{"formula": "nickel monogermanide", "sg": "F-43m, no. 216", "xc": "DFT-PBEsol", "E_f [eV per atom]": 0.31}